Simulation summary

crystal	case	theory	remark	min(a_pc, b_pc, c_pc) [angstrom]	middle pseudocubic lattice parameter [angstrom]	maximum pseudocubic lattice parameter [angstrom]
antipolar orthorhombic (Pbca) Hf0.5Zr0.5O2 doped with 6.25 cat.% Ga, charge-compensated by oxygen vacancies on 1.56% of the O sites	fully relaxed Hf15Zr15Ga2O63 supercell, one special quasi-random structure	LDA	not checked against measurements	4.959	5.016	5.174
tetragonal P42/nmc HfO2 co-doped with Nb on 6.25% of cation sites and N on 3.12% of anion sites	fully relaxed Hf30Nb2O62N2 supercell, one special quasi-random structure	LDA	not checked against measurements	5.000	5.004	5.104
antipolar orthorhombic (Pbca) ZrO2 with Si on 12.5% of the cation sites, with the dopants filling adjacent cation planes in turn, normal to the polar phase's a axis	no applied stress or strain, modeled with a Zr28Si4O64 cell	PBEsol	not checked against measurements	5.007	5.073	5.145
tetragonal (P42/nmc) HfO2 with Y on 6.25% of the cation sites and Nb on 6.25% of the cation sites	clamped to the polar phase's (001) plane at 0% biaxial strain, in its own lowest orientation, one quasi-random Hf28Y2Nb2O64 cell	LDA	not checked against measurements; the tetragonal cell is distorted, and is tetragonal only on average	4.989	5.018	5.189
monoclinic (P21/c) ZrO2 with N on 3.12% of the anion sites and H on 3.12% of the anion sites	no applied stress or strain, modeled with a Zr32O60N2H2 cell	LDA	not checked against measurements	5.101	5.168	5.257
antipolar orthorhombic (Pbca) Hf0.5Zr0.5O2 with Ta on 6.25% of the cation sites and N on 3.12% of the anion sites	stress-free, one quasi-random Hf15Zr15Ta2O62N2 cell	r2SCAN	not checked against measurements	5.018	5.078	5.240
antipolar orthorhombic (Pbca) Hf0.5Zr0.5O2 doped with 3.12 cat.% Mg, charge-compensated by oxygen vacancies on 1.56% of the O sites	epitaxially strained to the (111) plane of the polar phase at -1% biaxial strain, in its own lowest-energy orientation, single Zr16Hf15MgO63 SQS	r²SCAN+rVV10	not checked against measurements	5.004	5.059	5.222
Mg-doped tetragonal (P42/nmc) HfO2 with Mg on 3.12% of cation sites and compensating vacancies on 1.56% of O sites	epitaxially strained to the (111) plane of the polar phase at +1% biaxial strain, in its own lowest-energy orientation, single Hf31MgO63 SQS	PBEsol	not checked against measurements; the tetragonal cell is distorted, and is tetragonal only on average	5.055	5.081	5.175